rhombohedral indium(III) oxide, (0001) surface, film thickness 4.8 Å by PBEsol => electron affinity 4.4 eV; vs observed: In2O3 (Ia-3): electron affinity 4.5 eV